Simulation summary

Calculations on a Si atom (in a molecule with no bond to the surface; bonded to H and 3 N) of intact adsorbed SiH(NMe2)3 on hydroxylated α-Al2O3(0001) slab carrying 15.3 bridging OH groups per square nanometer of surface (coverage 0.73 per nm²) with r2SCAN+rVV10 yield a Si–H bond length of 1.50 Å, a Si-N bond length (min) of 1.70 Å, a maximum bond distance r_max(Si–N) of 1.75 Å and a z coordinate relative to the highest non-hydrogen atom of the slab without adsorbate of 3.8 Å.